DFT results

We ran ωB97X-D3(BJ) on the gas-phase reaction Si(OCH3)3(CH2CH2CH3) + Si(OH)(CH3)(OSiH3)2 → Si(CH3)(OSiH3)2(OSi(OCH3)2(CH2CH2CH3)) + CH3OH (second reactant: a molecular model of a silanol beside a methyl; surface modeled: a low-k organosilicate) and found that its new Si–O bond length in the first product is 1.63 angstrom, its Mayer's bond order for the new silicon-oxygen bond in the first-listed product is 1.14, its Si Hirshfeld charge (reaction site, first product) is 0.52 e, its H-O distance (new bond, second product) is 0.96 angstrom and its Mayer bond order of the second product's new hydrogen–oxygen bond is 0.98.
When the third transition state in the aqueous cleavage of the Si-O bond of SiH(OH)2-OSiH3 (a cluster model of hydrogen silsesquioxane) by water (helped by H3PO4) (3 further explicit waters, etchant at 1 mol/L, associative path; at this point: Si-O breaks and H transfer) is calculated with B3LYP-D4/C-PCM, the distance between the central Si and the leaving O is 1.936 angstrom and the imaginary frequency (absolute value) is 546 1/cm.
We ran B3LYP-D4/C-PCM on the second intermediate in the aqueous cleavage of the Si-O bond of Si(OH)3-OSiH3 (a cluster model of SiO2) by HF (6 further explicit waters, etchant at 1 mol/L, associative path; at this point: adduct) and found that its distance between the central Si and the leaving O is 1.911 angstrom, its interatomic distance between Si and F in the new bond is 1.696 angstrom and its bond angle between the newly attached and departing groups is 177 °.
When the first transition state in the aqueous cleavage of the Si-O bond of Si(OH)2F-OSiH3 (a cluster model of SiO2) by HF with H3PO4 (3 further explicit waters, etchant at 1 mol/L, its parts already together, associative path; at this point: Si-F forms) is calculated with B3LYP-D4/C-PCM, the distance between the central Si and the leaving O is 1.613 angstrom, the imaginary frequency (absolute value) is 159 1/cm, the Si-F distance (forming bond) is 2.352 angstrom and the forming bond–leaving group bond angle is 82 °.
We ran B3LYP-D4/C-PCM on the second transition state in the aqueous cleavage of the Si-O bond of Si(CH3)2F-OSiH3 (a cluster model of a low-k organosilicate) by acid hydrolysis with H3O⁺ (3 further explicit waters, etchant at 1 mol/L, associative path; at this point: Si-O breaks) (remark: a structure keeps a stray imaginary mode) and found that its distance between the central Si and the leaving O is 2.306 angstrom and its imaginary frequency (absolute value) is 87 1/cm.
When the fourth transition state in the aqueous cleavage of the Si-O bond of Si(CH2SiH3)(OH)2-OSiH3 (a cluster model of a low-k film or a silane's monolayer) by HF with H3O⁺ (3 further explicit waters, etchant at 1 mol/L, its parts already together, associative path; at this point: H transfer) is calculated with B3LYP-D4/C-PCM, the distance between the central Si and the leaving O is 1.961 angstrom and the imaginary frequency (absolute value) is 403 1/cm.
We ran B3LYP-D4/C-PCM on the first intermediate in the aqueous cleavage of the Si-O bond of SiF3-OSiF3 (a cluster model of SiO2) by HF (3 further explicit waters, etchant at 1 mol/L, associative path; at this point: adduct) and found that its distance between the central Si and the leaving O is 1.669 angstrom.
When the first transition state in the aqueous cleavage of the Si-O bond of Si(OH)2-O in the ring Si(OH)2O(SiH2O)3 (a cluster model of SiO2) by HF2⁻ (3 further explicit waters, etchant at 1 mol/L, associative path; at this point: Si-F forms) is calculated with B3LYP-D4/C-PCM, the distance between the central Si and the leaving O is 1.642 angstrom, the imaginary frequency (absolute value) is 141 1/cm, the Si-F distance (forming bond) is 2.232 angstrom and the forming bond–leaving group bond angle is 80 °.
We ran B3LYP-D4/C-PCM on the third transition state of the Si-O cleavage reaction in the aqueous etching of SiO2 by HCl (modeled with the SiF3-OSi(OH)3 cluster) (3 further explicit waters, etchant at 1 mol/L, its parts already together, associative path; at this point: Si-O breaks) and found that its distance between the central Si and the leaving O is 3.193 angstrom and its imaginary frequency (absolute value) is 47 1/cm.
When the second transition state in the aqueous cleavage of the Si-O bond of Si(C3H7)(OH)2-OSiH3 (a cluster model of a low-k film or a silane's monolayer) by water (3 further explicit waters, in pure water, associative path; at this point: Si-O breaks and 2 H transfers) is calculated with B3LYP-D4/C-PCM, the distance between the central Si and the leaving O is 1.843 angstrom and the imaginary frequency (absolute value) is 469 1/cm.
When the TS1 structure on the aqueous-phase pathway for Si–O scission of Si(OH)3-OSi(OH)3 (a molecular model of SiO2) by the HF2⁻ anion (2 further explicit waters, etchant at 1 mol/L, associative path; at this point: Si-F forms) is calculated with B3LYP-D4/C-PCM, the distance between the central Si and the leaving O is 1.639 angstrom, the imaginary frequency (absolute value) is 174 1/cm, the Si-F distance (forming bond) is 2.181 angstrom and the forming bond–leaving group bond angle is 85 °.
When the second intermediate in the aqueous cleavage of the Si-O bond of SiF3-OSi(OSiH3)3 (a cluster model of SiO2) by F⁻ (3 further explicit waters, etchant at 1 mol/L, associative path; at this point: adduct) is calculated with B3LYP-D4/C-PCM, the distance between the central Si and the leaving O is 1.742 angstrom.
When the third transition state in the aqueous cleavage of the Si-O bond of SiF3-OB(OH)3⁻ (a cluster model of borosilicate glass) by water (3 further explicit waters, in pure water, associative path; at this point: H transfer) is calculated with B3LYP-D4/C-PCM, the distance between the central Si and the leaving O is 1.681 angstrom and the imaginary frequency (absolute value) is 651 1/cm.
When the first transition state in the aqueous cleavage of the Si-O bond of Si(OH)3-OAl(OH)2(H2O) (a cluster model of a silicate of Al) by H3PO4 (3 further explicit waters, etchant at 1 mol/L, associative path; at this point: Si-O forms and 2 H transfers) is calculated with B3LYP-D4/C-PCM, the distance between the central Si and the leaving O is 1.636 angstrom, the imaginary frequency (absolute value) is 135 1/cm, the Si-O distance (forming bond) is 2.121 angstrom and the forming bond–leaving group bond angle is 89 °.
When the third transition state in the aqueous cleavage of the Si-O bond of Si(OSiH3)2(CH3)-OSiH3 (a cluster model of a low-k organosilicate) by HF with acetic acid (3 further explicit waters, etchant at 1 mol/L, its parts already together, associative path; at this point: Si-O breaks) is calculated with B3LYP-D4/C-PCM, the distance between the central Si and the leaving O is 2.193 angstrom and the imaginary frequency (absolute value) is 58 1/cm.
We ran B3LYP-D4/C-PCM on the second transition state in the aqueous cleavage of the Si-O bond of Si(OSiH3)F2-OSiH3 (a cluster model of SiO2) by H2O2 (keeping its O-O bond) (3 further explicit waters, etchant at 1 mol/L, associative path; at this point: Si-O breaks and H transfer) and found that its distance between the central Si and the leaving O is 2.291 angstrom and its imaginary frequency (absolute value) is 149 1/cm.
We ran B3LYP-D4/C-PCM on the third transition state in the aqueous cleavage of the Si-O bond of Si(OH)3-OSiH3 (a cluster model of SiO2) by H2PO4⁻ (3 further explicit waters, etchant at 1 mol/L, associative path; at this point: Si-O breaks) and found that its distance between the central Si and the leaving O is 2.368 angstrom and its imaginary frequency (absolute value) is 104 1/cm.
When gaseous SiOBr2⁺ (doublet, cation of: dibromooxosilicon) is calculated with ωB97X-D3(BJ), the Si–O distance is 1.617 angstrom, the Si–Br distance (center to ligand) is 2.090 angstrom, the Br-Si-Br bond angle is 128 ° and the Br–Si–O angle is 116 °.
We ran B3LYP-D4/C-PCM on the first transition state in the aqueous cleavage of the Si-O bond of SiF3-OSi(OH)3 (a cluster model of SiO2) by water (helped by F⁻) (3 further explicit waters, etchant at 1 mol/L, associative path; at this point: Si-O forms and 2 H transfers) and found that its distance between the central Si and the leaving O is 1.575 angstrom, its imaginary frequency (absolute value) is 36 1/cm, its Si-O distance (forming bond) is 2.587 angstrom and its forming bond–leaving group bond angle is 79 °.
When aqueous Si(CH3)(OH)2-OH (before any attack on the bond shown by the dash) is calculated with B3LYP-D4/C-PCM, the distance between the central Si and the leaving O is 1.651 angstrom.
When the intermediate species in Si–O bond rupture through attack of OH⁻ on Si(OH)3-OSi(OH)3 (a molecular model of SiO2) in aqueous medium (2 further explicit waters, etchant at 1 mol/L, associative path; at this point: adduct) is calculated with B3LYP-D4/C-PCM, the distance between the central Si and the leaving O is 1.753 angstrom.
When the third intermediate in the aqueous cleavage of the Si-O bond of Si(OH)F2-OSiH3 (a cluster model of SiO2) by NH3 (3 further explicit waters, etchant at 1 mol/L, associative path; at this point: adduct) is calculated with B3LYP-D4/C-PCM, the distance between the central Si and the leaving O is 1.985 angstrom, the interatomic distance between Si and N in the new bond is 1.946 angstrom and the bond angle between the newly attached and departing groups is 85 °.
When the product complex of the gas-phase ligand exchange Ir(acac)(CO)2 + SiCl4 → IrCl(CO)2 + SiCl3OC(CH3)(CHC(CH3)(O)) (singlet; acac: acetylacetonate) is calculated with ωB97X-D3(BJ), the Si-O bond distance (bond that forms during the reaction) is 1.76 angstrom and the Mayer bond order of the Si–O bond formed in the reaction is 1.73.
We ran B3LYP-D4/C-PCM on the intermediate in the aqueous cleavage of the Si-O bond of Si(CH3)(OH)2-OSiH3 (a cluster model of a low-k organosilicate) by H2PO4⁻ (3 further explicit waters, etchant at 1 mol/L, associative path; at this point: adduct) and found that its distance between the central Si and the leaving O is 1.801 angstrom.